We ran r²SCAN molecular dynamics on the recoil ejection of W from the surface of (110)-oriented tungsten with 1.2 × 10¹⁴ hydrogen atoms/cm² added to its bare surface (single MD trajectory, 11.1 eV outward normal recoil of W (10 W-W, 1 W-H surface bonds, depth 1.10 Å below the top atom), cell area 0.85 nm², 0 K) and found that its upward displacement of the W atom at 16.19 fs is 0.54 angstrom, its upward displacement of the W atom at 31.59 fs is 1.02 angstrom, its upward displacement of the W atom at 49.19 fs is 1.51 angstrom, its upward displacement of the W atom at 71.19 fs is 2.04 angstrom, its upward displacement of the W atom at 95.39 fs is 2.53 angstrom and its upward displacement of the W atom at 125.19 fs is 3.01 angstrom.